Relaxed structures from a DFT study of interstitial Si near the interface of HfO2/SiO2 on Si(001)

They can include metastable forms and reference structures, such as a clean host or a free molecule. Learned potentials proposed many of the starting structures, and made any amorphous part.

A periodic cell (H8Hf66O260Si245, charge +2), relaxed in HSE06:
579
Lattice="10.8885 10.8885 0 -10.8885 10.8885 0 1.0762 -0.3654 37.9438" pbc="T T T"
O -8.029 13.611 0.131
O 2.864 13.609 0.141
O -2.559 8.098 0.2
O -2.557 19 0.203
Si -1.424 9.258 0.286
Si -6.855 14.736 0.29
Si 4.037 14.736 0.305
Si -1.418 20.154 0.28
Si 1.604 1.723 0.419
Si 2.005 7.043 0.4
Si -6.774 9.384 0.417
Si 4.104 9.373 0.417
Si 1.606 12.615 0.439
Si 2.016 17.941 0.387
Si -3.678 6.963 0.508
Si -3.672 17.862 0.513
Si -1.703 3.571 0.616
Si -3.374 12.683 0.587
Si 7.517 12.682 0.59
Si -1.701 14.459 0.619
Si 0.255 19.038 1.55
Si 0.249 8.147 1.561
Si -8.047 10.94 1.612
Si 2.84 10.934 1.618
Si 3.038 5.454 1.728
Si -5.246 8.193 1.741
Si 5.641 8.194 1.744
Si -2.401 10.903 1.721
Si 8.491 10.903 1.723
Si -5.211 13.671 1.656
Si 5.68 13.666 1.665
Si 3.035 16.349 1.726
Si 0.113 2.763 1.849
Si -2.566 5.381 1.805
Si -2.561 16.274 1.802
Si 0.112 13.656 1.86
Si -1.094 6.791 2.999
Si -9.348 9.538 2.99
Si 1.538 9.536 2.998
Si -3.85 9.569 3.044
Si 7.039 9.571 3.045
Si -6.609 12.267 2.969
Si 4.279 12.263 2.975
Si -1.088 17.684 2.993
Si 1.567 4.155 3.067
Si -6.534 6.803 3.123
Si 4.355 6.801 3.124
Si -3.955 15 3.147
Si 1.568 15.05 3.07
Si -1.091 1.295 3.188
Si -3.954 4.107 3.157
Si -1.094 12.182 3.187
Si -2.527 2.71 4.428
Si 0.225 5.489 4.435
Si -7.966 8.196 4.372
Si -2.476 8.167 4.362
Si 2.924 8.193 4.375
Si -5.251 10.92 4.371
Si 5.64 10.918 4.378
Si -7.949 13.627 4.367
Si -2.53 13.602 4.418
Si 2.939 13.629 4.369
Si 0.224 16.384 4.435
Si -2.472 19.055 4.36
Si -5.234 5.471 4.528
Si -10.617 10.839 4.484
Si 0.268 10.841 4.487
Si -5.23 16.358 4.526
Si -6.595 9.549 5.743
Si 4.296 9.546 5.747
Si -1.145 4.094 5.76
Si 4.266 4.083 5.784
Si -3.822 6.84 5.792
Si 1.58 6.849 5.764
Si -1.143 9.503 5.778
Si -9.269 12.261 5.774
Si -3.896 12.261 5.755
Si 1.616 12.265 5.774
Si 6.994 12.256 5.766
Si -1.149 14.985 5.753
Si 4.262 14.974 5.788
Si -3.817 17.726 5.789
Si 1.58 17.743 5.764
Si -1.139 20.389 5.777
Si 0.228 2.732 7.11
Si -2.484 5.456 7.145
Si 2.929 5.479 7.109
Si -5.219 8.201 7.115
Si 0.219 8.167 7.142
Si 5.675 8.195 7.115
Si -7.924 10.909 7.144
Si -2.515 10.901 7.083
Si 2.963 10.912 7.141
Si 8.379 10.891 7.091
Si -5.236 13.622 7.117
Si 0.221 13.626 7.107
Si 5.65 13.624 7.121
Si -2.482 16.341 7.146
Si 2.92 16.37 7.112
Si 0.22 19.055 7.147
Si -1.157 1.368 8.449
Si -1.164 12.262 8.446
Si -3.877 4.092 8.474
Si 1.583 4.121 8.454
Si -6.587 6.822 8.464
Si -1.133 6.82 8.508
Si 4.309 6.816 8.466
Si -9.305 9.536 8.48
Si 1.583 9.536 8.474
Si 7.045 9.549 8.47
Si -3.855 9.569 8.463
Si -6.557 12.27 8.498
Si 4.325 12.275 8.499
Si -3.876 14.976 8.472
Si 1.566 15.015 8.458
Si -1.129 17.701 8.513
Si -2.521 2.72 9.823
Si 2.977 2.794 9.8
Si -5.232 5.461 9.827
Si 0.239 5.457 9.838
Si 5.665 5.454 9.832
Si -7.927 8.187 9.84
Si -2.513 8.21 9.827
Si 2.968 8.19 9.83
Si 8.384 8.185 9.848
Si -5.185 10.915 9.849
Si 0.181 10.884 9.792
Si 5.712 10.915 9.83
Si 11.072 10.88 9.805
Si -2.532 13.601 9.828
Si 2.959 13.688 9.797
Si 0.224 16.338 9.861
Si 1.589 1.392 11.032
Si 1.576 12.281 11.032
Si -1.167 4.106 11.14
Si 4.335 4.113 11.236
Si 1.601 6.829 11.184
Si 7.006 6.824 11.185
Si -3.899 6.863 11.155
Si -6.526 9.538 11.181
Si 4.379 9.539 11.162
Si 9.72 9.546 11.233
Si -1.175 9.56 11.22
Si 7.041 12.251 11.238
Si -1.191 14.98 11.161
Si 4.315 15.011 11.227
Si 1.597 17.714 11.199
Si -3.855 12.253 11.26
Si 2.998 10.995 12.348
Si 0.218 2.684 12.381
Si -7.911 10.986 12.377
Si 0.183 13.548 12.392
Si -2.508 5.535 12.459
Si 0.233 8.2 12.522
Si -2.535 16.358 12.537
Si 2.99 5.526 12.566
Si -5.206 8.179 12.619
Si 5.707 8.187 12.6
Si -5.203 13.627 12.63
Si 5.68 13.627 12.583
Si 2.977 16.411 12.589
Si 0.228 19.069 12.551
Si -2.551 10.855 12.664
Si 8.345 10.863 12.654
Si 1.562 4.068 13.685
Si -9.215 9.615 13.715
Si 1.695 9.62 13.671
Si 1.538 14.929 13.673
Si -1.073 1.352 13.842
Si -3.849 4.192 13.836
Si -1.155 6.868 13.877
Si -6.606 12.221 13.905
Si -1.095 12.22 13.882
Si 4.3 12.219 13.887
Si -1.149 17.708 13.899
Si 4.279 6.919 14.009
Si -3.858 15.018 13.986
Si -6.632 6.919 14.058
Si -3.885 9.492 14.12
Si 7.024 9.493 14.115
Si -2.142 3.074 14.97
Si 0.064 5.241 14.996
Si 2.623 13.396 15.025
Si 0.057 16.07 15.029
Si 0.555 0.205 15.113
Si 2.623 2.526 15.054
Si 3.298 8.778 15.143
Si 0.572 11.071 15.085
Si -2.148 13.866 15.15
Si -4.981 5.73 15.239
Si -7.602 8.807 15.202
Si -5.782 10.423 15.202
Si 5.11 10.41 15.182
Si 5.872 5.76 15.287
Si 8.242 7.847 15.426
Si -2.662 7.861 15.433
O 1.559 1.403 15.578
O -1.043 4.145 15.568
O 1.575 12.265 15.574
O -1.032 14.975 15.645
O -3.822 6.759 15.749
O 7.06 6.776 15.752
H 0.8 5.864 16.119
H 0.849 16.691 16.114
O 8.047 13.244 16.245
O 3.039 3.297 16.427
O 3.047 14.2 16.378
O 0.295 10.207 16.459
O -2.714 13.11 16.489
O 0.288 21.159 16.515
O 2.499 8.633 16.604
H -5.5 10.844 16.605
H 5.373 10.828 16.59
O 5.287 16.039 16.635
O 5.165 5.348 16.702
O -8.376 8.737 16.685
O -2.016 8.127 16.938
O -1.976 18.987 16.921
Si 1.277 9.331 17.419
Si 1.267 20.301 17.496
Si 7.929 13.508 17.808
Si 2.589 14.254 17.917
Si 2.544 3.427 17.953
O 1.05 4.1 18.038
O -0.952 5.947 18.021
Si -3.001 13.61 17.99
O -4.433 14.365 17.967
O -0.813 16.819 17.955
O 0.348 8.217 18.134
O 6.472 14.181 18.086
O 1.091 14.892 18.071
Si 5.374 15.365 18.074
Si -5.572 15.5 18.115
Si -1.076 18.403 18.138
Si -1.118 7.55 18.161
O 0.348 19.157 18.175
O -1.663 3.448 18.346
O 7.893 12.024 18.451
O 2.624 12.78 18.548
O -1.662 14.409 18.473
O 3.817 4.209 18.625
Si -0.438 4.51 18.58
O 1.922 10.247 18.582
O 3.867 15.033 18.602
Si -0.37 15.404 18.612
O 2.48 1.989 18.659
O -9.022 10.332 18.689
O -3.282 12.378 18.975
O -4.91 5.506 19.202
O 5.952 5.545 19.288
Si 1.978 11.611 19.429
O -1.813 7.887 19.631
Si -9 11.693 19.555
O -1.837 18.614 19.592
O 0.468 12.116 19.808
Si 7.494 11.586 19.935
O 0.354 1.224 19.959
O -4.259 10.149 19.989
O 6.567 10.26 19.974
O -0.282 4.669 20.178
O -0.166 15.634 20.194
Si -3.344 11.473 20.285
O -1.787 11.084 20.607
O 6.875 12.928 20.607
Si -4.48 5.317 20.719
O 8.847 11.295 20.781
O 2.787 11.389 20.796
Si -4.526 16.086 20.81
O -8.131 11.525 20.905
Si -0.487 11.906 21.066
Si -0.646 1.084 21.194
O -3.186 4.493 21.197
Si -1.704 8.063 21.234
Hf 6.098 8.838 21.242
O -3.071 15.494 21.174
Si -1.605 18.855 21.177
Hf -4.938 8.897 21.308
O -4.567 6.745 21.42
O 5.289 15.057 21.433
O 6.328 6.673 21.508
O -5.632 15.065 21.452
O -0.476 19.875 21.519
O -3.85 12.171 21.643
O 3.358 16.765 21.595
O 3.259 5.814 21.666
O -0.565 8.939 21.835
Hf -1.138 15.361 21.814
Hf -1.138 4.523 21.871
O -6.786 8.339 21.855
O -0.84 13.299 21.898
Si 6.289 13.663 21.929
O -0.918 2.488 22.044
O -1.665 6.591 21.992
O 4.252 8.297 21.961
O 7.916 8.5 21.956
O -3.076 8.611 22.03
O 1.678 7.895 22.112
O 2.789 14.137 22.076
O -1.471 17.472 22.082
O 2.812 3.2 22.194
Si 3.868 4.406 22.208
O 5.046 12.584 22.209
Si 3.794 15.35 22.178
O 1.524 18.58 22.182
O 0.281 11.212 22.326
Si 3.074 7.242 22.366
O 10.895 11.189 22.445
Si 3.012 18.161 22.358
O -5.533 10.353 22.59
Hf 3.08 12.043 22.627
O 5.79 10.117 22.712
Hf -7.799 11.97 22.786
O 0.407 4.907 23.148
Hf 0.657 20.152 23.132
Hf 0.793 9.323 23.191
O 0.4 15.695 23.175
Hf -3.32 6.755 23.325
O -8.348 9.994 23.291
Hf -3.29 17.463 23.266
O 2.754 10.128 23.455
Hf -4.328 11.794 23.534
O -6.03 12.865 23.613
O 1.543 1.839 23.739
O 1.585 12.821 23.736
O -4.439 5.164 23.79
O 3.828 15.533 23.811
O -4.407 15.863 23.843
O 3.819 4.633 23.86
O -2.032 4.864 23.943
Hf 6.2 11.804 23.862
O -2.024 15.747 23.936
O 3.362 7.22 24.045
O -5.023 7.72 24
Hf -0.426 12.486 23.956
O -2.469 12.888 24.023
O 3.349 18.148 24.03
Hf -0.517 1.516 24.099
O 5.928 7.539 24.113
Hf 4.529 9.073 24.062
Hf -6.489 9.287 24.148
Hf 1.822 3.838 24.194
O 8.365 12.67 24.193
Hf 1.837 14.763 24.258
O 4.271 12.214 24.487
O 0.596 7.86 24.665
Hf -0.491 16.941 24.731
O 0.55 18.735 24.662
Hf -0.473 6.056 24.778
O -2.161 7.449 24.804
O 10.671 10.559 24.801
O -0.198 10.67 24.757
O -2.198 18.297 24.767
O -4.686 10.203 24.904
Hf 7.454 14.483 24.861
Hf 5.062 5.877 25.024
Hf -3.37 14.5 25.046
Hf 5.026 16.926 24.978
O 5.95 10.167 25.127
O -7.203 11.224 25.086
O 0.106 3.126 25.289
O 0.096 13.971 25.315
O 1.378 5.52 25.483
O -4.315 12.596 25.541
O 1.341 16.414 25.495
O 6.458 12.652 25.705
Hf -6.36 13.08 25.734
O 5.582 15.035 25.848
O 2.708 3.026 25.903
O 3.593 8.956 25.946
Hf 2.152 7.336 26.036
O -7.202 8.789 26.04
O 2.661 13.993 25.993
O -5.312 14.896 25.968
Hf 2.116 18.249 26.005
Hf 4.529 13.334 26.225
O -4.243 6.355 26.336
O 6.693 6.238 26.373
O 3.776 6.123 26.541
O 8.537 9.736 26.53
O -2.277 9.776 26.537
O 3.714 16.931 26.505
O -1.099 6.032 26.646
O -1.124 16.899 26.618
O -2.952 3.742 26.831
Hf 8.28 7.549 26.784
Hf -2.611 7.592 26.823
Hf -0.377 10.449 26.81
Hf 10.462 10.399 26.825
Hf -4.088 10.652 26.778
O 1.549 11.666 26.849
O 1.433 0.783 26.878
Hf -7.905 10.479 26.947
Hf 6.744 10.576 26.901
O -2.899 14.638 26.947
O 1.252 20.019 26.9
O 1.214 9.089 26.976
O 9.903 12.339 27.015
O -0.915 12.356 27.102
Hf 0.926 2.716 27.192
Hf 2.944 10.367 27.2
Hf 0.927 13.608 27.222
O 4.632 11.562 27.359
O -6.18 11.754 27.352
O -4.38 8.825 27.589
O 6.47 8.759 27.663
Hf 6.496 15.774 27.812
Hf -4.383 15.779 27.939
O -0.943 18.843 28.036
O 1.939 6.92 28.1
O -1.009 7.911 28.14
O 1.896 17.831 28.083
O -0.544 3.907 28.205
O -3.615 12.029 28.196
O 4.998 14.215 28.163
O -0.493 14.817 28.235
O 2.229 3.799 28.333
O 7.268 11.963 28.263
Hf 8.828 13.394 28.342
Hf -2.017 13.391 28.425
O 2.276 14.687 28.372
Hf 3.352 5.477 28.521
O -2.924 6.133 28.527
O -5.986 14.532 28.48
Hf 3.269 16.454 28.514
O -2.881 17.062 28.575
Hf -0.989 5.828 28.806
O -5.717 6.306 28.835
Hf -0.953 16.759 28.781
O 5.212 6.352 28.913
O -8.153 9.723 28.898
O -0.274 10.335 28.884
O 10.584 10.351 28.897
Hf 0.74 8.466 29.05
O 2.727 9.664 29.043
Hf 0.784 19.432 29.017
Hf -5.291 12.756 29.231
Hf 5.654 12.655 29.339
O 0.923 1.881 29.359
Hf -5.135 8.285 29.405
O 0.939 12.746 29.368
O -3.591 14.35 29.441
O 7.258 14.349 29.411
Hf 5.787 8.243 29.494
O -5.482 10.446 29.657
O 5.439 10.481 29.741
O -7.159 12.378 29.897
O 3.729 12.371 29.917
O 0.167 17.83 30.125
Hf 2.363 2.964 30.22
O 0.162 6.865 30.15
O 9.256 12.788 30.24
Hf 2.355 13.85 30.248
O -1.61 12.765 30.298
O 2.901 5.101 30.397
O -3.541 8.164 30.406
O 7.407 8.152 30.447
O 2.952 15.966 30.404
Hf -7.274 10.353 30.539
Hf -0.013 11.362 30.621
Hf 10.875 11.403 30.605
Hf 3.658 10.367 30.658
O -1.36 4.652 30.771
O -1.36 15.55 30.769
O -6.499 8.444 30.88
O 0.781 9.324 30.935
O 0.857 20.26 30.913
O 4.437 8.483 30.975
O -5.046 13.383 31.255
O 5.822 13.407 31.273
Hf -2.97 14.134 31.444
Hf 7.93 14.145 31.41
O 1.939 0.849 31.605
O 1.93 11.698 31.631
O 1.053 3.678 31.659
O 1.047 14.58 31.661
Si -0.313 4.479 31.985
Si -3.199 8.386 31.971
Si 7.726 8.384 32.014
Si -0.318 15.39 31.984
O 3.499 3.374 32.078
O -3.829 4.924 32.102
O 3.471 14.24 32.116
O -3.83 15.812 32.112
O -1.748 7.804 32.229
Hf 0.239 7.833 32.213
Hf 0.28 18.757 32.189
O 2.393 7.198 32.297
O -3.424 9.937 32.324
O 7.475 9.938 32.339
O -1.025 10.996 32.306
O 9.867 11.021 32.291
O 2.398 18.094 32.271
O -1.704 18.715 32.267
Hf 2.506 5.171 32.495
Si -6.067 13.473 32.531
Hf 2.512 16.074 32.497
O -3.098 12.582 32.638
O 7.781 12.585 32.6
Si 4.804 13.469 32.555
O 0.357 16.696 32.631
O 0.346 5.782 32.654
O -7.681 9.829 32.686
O -4.415 7.585 32.789
O 6.511 7.581 32.824
O 3.184 9.816 32.752
O 4.236 11.958 32.843
Si 8.397 11.143 32.941
O -6.642 11.987 32.868
O 4.729 5.944 32.995
Hf -6.83 7.945 32.986
Hf 4.041 7.922 33.046
Si -2.498 11.128 32.951
Si 2.71 11.342 33.039
Si -8.155 11.353 32.997
O 4.716 16.822 32.965
O -1.132 3.566 33.076
Si -4.525 5.928 33.126
Si 6.38 5.927 33.147
O -1.128 14.479 33.087
O -5.464 14.181 33.861
O 5.419 14.166 33.878
O 0.274 8.709 33.969
O 0.302 19.613 33.961
O 1.915 0.766 34.313
O 1.901 11.66 34.348
O 2.43 5.2 34.446
O 2.437 16.097 34.442
O -3.716 5.83 34.53
O -3.695 16.703 34.545
O -2.656 10.945 34.565
O 8.242 10.966 34.556
Si -0.916 3.421 34.749
Si -0.911 14.315 34.758
O 3.415 18.505 34.823
O 3.388 7.606 34.873
O 0.608 2.86 35.077
O 0.615 13.763 35.089
O 3.474 2.517 35.322
O -1.27 4.899 35.277
O -1.649 7.45 35.262
O -2.107 13.379 35.253
O 3.475 13.4 35.335
O 8.768 13.39 35.257
O -1.255 15.787 35.305
O -1.624 18.339 35.26
Si -0.159 8.125 35.406
Si -5.791 13.669 35.397
Si 5.099 13.663 35.418
Si -0.138 19.027 35.394
Si 1.946 1.933 35.455
Si -2.417 6.044 35.5
Si 2.413 6.435 35.488
O -4.7 12.45 35.533
O 6.185 12.44 35.546
Si 1.942 12.836 35.483
Si -2.397 16.939 35.511
Si 2.443 17.348 35.467
Si -3.09 12.123 35.584
Si 7.799 12.126 35.59
O 0.905 6.96 35.74
O 0.938 17.874 35.736
O -0.087 9.211 36.63
O -5.465 14.684 36.624
O 5.429 14.681 36.637
O -0.082 20.109 36.624
O 1.868 1.243 36.911
O 2.834 5.877 36.944
O 1.862 12.142 36.934
O 2.87 16.786 36.922
O -3.027 5.976 36.995
O -3.02 16.88 37
H -5.055 9.585 37.145
H 5.817 9.573 37.141
O -2.737 11.678 37.078
O 8.157 11.675 37.08
H -0.166 3.624 37.22
H -0.155 14.508 37.225
O -6.784 7.888 37.887
O 4.096 7.872 37.891
